Calculated properties

HISS predicts that a (110) film of CrMnAl2 (~10 Å thick, outermost Al replaced by Cd) has a theoretical band gap of 0.00 eV.
SOGGA gives Zr_Nb (next to 12 Al) in Ti3Nb3Al10 (Cmmm, No. 65) (on 1 of 6 sublattice sites) (remark: doubtful: it includes the strain energy of another functional's geometry) a substitution energy of -0.61 eV.
vdW-DF2 gives Ru_W in scheelite-type BaWO4 (I4_1/a, No. 88) (on 1 of 4 sublattice sites) (remark: doubtful: it includes the strain energy of another functional's geometry) a substitution energy of 6.16 eV.
HSE predicts that Ca2H3Br(11-20) (P-3m1, No. 164) (11.6 Å thick) has an ionization energy of 3.87 eV.
r²SCAN gives neutral v_Ti in TiCoAl4 (Amm2, No. 38) (36 atoms/cell) a density of states within about 0.4 eV of the Fermi level of 0.500 states/eV per atom.
GGA-PBEsol predicts that a neutral Sc interstitial in Cs2RbScAt6 (Fm-3m) (30-atom cell) (remark: doubtful: the moment doesn't fit the electron count, so bands are partly filled on this k-mesh) has a net spin moment of the cell of 1.422 μB and a largest spin moment on one atom of 0.707 μB.
HSE gives InAl3P2Sb2(11-20) (P3m1, No. 156) (8.3 Å thick) a theoretical band gap of 1.85 eV.
PET-OMat-S (machine-learned potential) gives Cs3BAs2 (C2/c, No. 15) a shear modulus (Hill average) of 5.00 GPa, a Young's modulus (Hill average) of 13.12 GPa, a Poisson's ratio (Hill average) of 0.310, a longitudinal speed of sound in a polycrystal of 2.200 km/s, a transverse speed of sound in a polycrystal of 1.153 km/s and an elastic Debye temperature of 111.2 K.
r²SCAN+SOC gives MgPd2 (Pnma) a volume of 15.3 Å³ per atom.
HSE gives Ta_Nb (site 1 of 5) in TiNb10 (C2/m, No. 12) (on 1 of 30 sublattice sites) a density of states within about 0.4 eV of the Fermi level of 1.200 states/eV per atom.
HSE predicts that Pt2NiCu3(100) (C2/m, No. 12) (15.6 Å thick) has a work function of 4.75 eV.
HISS gives Mg2C3(001) (Pnnm, No. 58) (5.6 Å thick) a theoretical smallest direct gap of 1.652 eV.